compound & functional & length of the breaking F-Si bond in the transition state [Å] & abs(ν_imag) at the TS, rigid slab [cm-1] & Q_ads^TS (Bader, net) [e] & ZPE(TS) − ZPE(reactant state) [eV] \\
\hline
splitting of chemisorbed SiFI into adsorbed SiI and a fluorine adatom on Si-terminated Mo₅Si₃(110) & rev-vdW-DF2 & 2.36 & 86 & -0.78 & -0.02 \\